Simulation summary

We ran transition-state theory on r²SCAN+rVV10 (no better than guessing on published processes) on the initial uptake of bis(ethylcyclopentadienyl)ruthenium after the inhibitor 1,3-dimethylimidazol-2-ylidene (100 Pa; a full layer wherever it stays) on bare Ru(0001) versus methylated amorphous SiO2 (a model of SiOCH), with 2.8 Si-CH3 and 1.4 OH per nm² (precursor at 10 Pa) (remark: this method missed its lab check on sticking probabilities; first steps on ideal surfaces, not a film's selectivity; one patch of a glass that a learned potential made; the limits are for a further step that takes 1 s or no time; the slab may have a lower form; this approach missed its lab check on selectivity; uptake on Ru(0001) is rough; uptake on SiOCH may be too high) and found that its lower limit of log10 of the uptake-rate ratio Ru(0001)/SiOCH at 150 °C is -9.8 and its upper bound on log10 of the uptake-rate ratio, Ru(0001) to SiOCH, at 150 °C is -5.8.